Simulation summary

GeNb3O6 (P63/mcm) by DFT-r2SCAN → imaginary part of the interband dielectric function at 3 eV 9.0, imaginary part of the interband dielectric function at 5 eV 5.9